Calculated properties

Compound; Symmetry; System; Functional; Result
CaGe2S2; P-3m1; -; r2SCAN; cell volume per atom 24.4 Å³/atom
BiMg16Si7O31F; R3m, no. 160; compare: mixture; PBEsol against the same mixture relaxed again; PBEsol decomposition energy ΔE_decomp (compound minus competing-phase mixture) 72 meV per atom
In2TeS; R3m, no. 160; -; r2SCAN; net magnetization 0.00 μB/atom
SrCa2GeI2; C2/m, no. 12; -; r2SCAN+rVV10; "volumetric mass density 3.93 g/cm3; E_hull (compound itself excluded from the hull) 35 meV per atom; cohesive energy 3.53 eV/atom"
Rb4InHf3SbO12; P3m1, no. 156; -; PBEsol; formation energy -2.43 eV/atom
Li10Mg3Zn7N10; Pmn2_1, no. 31; -; r2SCAN; net magnetization 0.00 μB/atom
B4AsP3; P6_3mc, no. 186; -; r2SCAN+rVV10; formation energy -0.38 eV/atom
Tl2Mg12Zn12Te13Se13; P1; -; HSEsol; calculated bandgap 1.53 eV
Ba2HfSnO6 (2 1 0) surface; Fm-3m, no. 225; -; r2SCAN; E_surf 1.50 J/m²
sodium pertechnetate (NaTcO4); Cmcm, no. 63; -; r2SCAN; "average surface energy γ_avg of the Wulff particle 0.21 J/m²; fractional area of the dominant set of symmetry-equivalent faces on the Wulff polyhedron 57 %; flatness of the Wulff construction 1.5; elongation ratio of the Wulff shape 1.12; sphericity Ψ of the equilibrium particle shape 0.89; formation energy E_f of 5 nm NPs -1.738 eV/atom"
Nb4CuC2; P63/mmc; -; r2SCAN; net magnetization 0.00 μB/atom
Sn2GeO4; P2_1/c, no. 14; -; HSE06; cell volume per atom 15.2 Å³/atom